Calculated properties

According to r²SCAN, AuMoTi2(110) surface (Fm-3m, no. 225) (8.9 Å film) has a mean nearest-neighbor separation of 2.661 Å, a geometric slab thickness excluding atomic radii of 6.667 Å and a smallest interatomic separation of 2.575 Å.
According to MACE-MPA-0 (machine-learned potential), Cr3Fe16MoRh4 (P-43m, no. 215) has a S-wave velocity of the polycrystalline material of 3.434 km/s and a θ_D^el of 494.5 K.
At the r²SCAN level, the point defect Ag(In) in InPt7 (Fm-3m, no. 225) (1 in 4) shows an a-axis length of 7.938 Å, an average nearest-neighbor distance at the 12-coordinate dopant site of 2.807 Å and a relative change in mean atomic volume of -0.530 %.
According to GGA-PBEsol, AlCu2Sc (Fm-3m, no. 225) has a mean density of states in a window of roughly ±0.2 eV centred on E_F of 0.392 states/eV per atom and an average v_F of 5.621 10⁵ m/s.
At the GGA-PBEsol level, CuGaPt2(100) surface (I4/mmm, no. 139) (4.0 Å film) (remark: doubtful) shows a mean density of states in a window of roughly ±0.2 eV centred on E_F of 0.527 states/eV per atom.
At the AM05 level, the neutral point defect Bi(Mg) (site 3 of 5) in BiInMg14 (P4/mmm, no. 123) (32-atom cell, from the pure elements) (remark: doubtful: it includes the strain energy of another functional's geometry) shows a formation energy E_f of 0.15 eV.
According to HSE, the neutral point defect V(Na) in BK2NaP2 (C2/m, no. 12) (36-atom cell) (remark: doubtful: the k-mesh, or the interpolation on it, may be too coarse) has a theoretical largest E_g near the Fermi energy of 2.248 eV, a total spin moment m_s of the cell of 1 Bohr magnetons and a highest spin moment of any atom of 0.067 Bohr magnetons.
According to vdW-DF2, the point defect Sn(Pt) in PtTe (R-3m, no. 166) (1 in 14) (remark: doubtful: it includes the strain energy of another functional's geometry) has a substitution energy E_sub of 0.64 eV.
At the GGA-PBEsol level, CoNi5Rh4(100) surface (C2/m, no. 12) (12.8 Å film) shows a mean density of states in a window of roughly ±0.2 eV centred on E_F of 1.661 states/eV per atom, a spin polarization around the Fermi energy of -21.42 % and a highest spin moment of any atom of 1.797 Bohr magnetons.
At the SevenNet-0 (machine-learned potential) level, TeZr3 (P4/mmm, no. 123) shows a lowest q = 0 optical phonon frequency ν_opt (minus sign if imaginary) of 104.6 cm^-1.
According to PBEsol+DMFT, the point defect Mn(Ge) (site 2 of 2) in alpha-trigermanium tetranitride (1 in 12) has a largest paramagnetic-state d-shell local moment at long times of 2.904 Bohr magnetons and a maximum instantaneous local moment of a d shell of 3.152 Bohr magnetons.
According to GGA-PBEsol, AgCoLa2 (P21/m, no. 11) has a mean density of states in a window of roughly ±0.2 eV centred on E_F of 0.747 states/eV per atom, an isotropic shear modulus μ (Hill approximation) of 13.79 GPa, a VRH Young's modulus of 38.20 GPa, a Poisson's ratio (Hill) of 0.385, an aggregate compressional wave velocity V_P of 3.108 km/s and a S-wave velocity of the polycrystalline material of 1.343 km/s.
At the N12 level, Cd3Pd (P63/mmc, no. 194) shows an average volume per atom of 19.8 A^3/atom.
At the r²SCAN level, Ag2Ga2Mg2Zr (C2/m, no. 12) (remark: doubtful: two programs disagree under PBEsol) shows an a-axis length of 7.638 Å.
According to GGA-PBEsol, RhSb2Ti5(101) surface (I4/mcm, no. 140) (4.6 Å film) has a mean density of states in a window of roughly ±0.2 eV centred on E_F of 1.419 states/eV per atom.
According to GGA-PBEsol, the point defect Ti(Nb) in NbPtRh2 (P4/mmm, no. 123) (1 in 8) has a mean density of states in a window of roughly ±0.4 eV centred on E_F of 0.573 states/eV per atom.
At the GGA-PBEsol level, a (110) thin film of CrIr4 (about 8 Å thick ({210} on the underlying cubic axes), with Co for the outermost Ir) shows a theoretical E_g of 0.00 eV.
At the HSE level, AlGa2In3P6 (Pm, no. 6) shows a theoretical largest E_g near the Fermi energy of 2.061 eV and a theoretical E_gap (HOMO-LUMO) of 2.061 eV.
According to vdW-DF3-opt2, Ag2AuPt (C2/m, no. 12) (remark: doubtful: it includes the strain energy of another functional's geometry) has a formation energy of -0.03 eV per atom.
According to r²SCAN, Nb2O15Sr5V2 (P3m1, no. 156) (remark: doubtful: the cell and its end members may not have kept one structure) has a ΔE_mix vs. P-3m1 Sr5Nb4O15 and P-3m1 Sr5V4O15 of 7.702 meV atom⁻¹.
At the GGA-PBEsol level, Ca3Hf2N6Ta (C2/m, no. 12) shows a theoretical E_g of 0.00 eV.
At the GGA-PBEsol level, the neutral point defect V(Pd) (next to 10 Pd and 2 Ti) in Pd8Ti (I4/mmm, no. 139) (27-atom cell, Pd-rich) shows a formation energy E_f of 1.64 eV.
According to GGA-PBEsol, ordered Mg1.5Zn1.5La (R3m, no. 160) has a formation energy of -0.25 eV per atom.
At the r²SCAN level, a neutral W-on-Ta antisite in TaW5 (C2/m) (36-atom cell) shows a mean density of states in a window of roughly ±0.4 eV centred on E_F of 0.384 states/eV per atom.